- Zr2RuPt3Si4 (P-4m2), at p = 15 GPa: r2SCAN meta-GGA lattice constant a 3.829 Å, lattice constant c 10.23 Å, density 10.87 g/cm³, mean distance to the nearest neighbour 2.444 Å, shortest distance from Zr to its first shell of neighbours 2.861 Å, longest distance from Zr to its first shell of neighbours 3.040 Å
- TlAuCdS2 (P2/c): r2SCAN meta-GGA lowest optical phonon at the zone centre (negative if imaginary) 26.78 cm⁻¹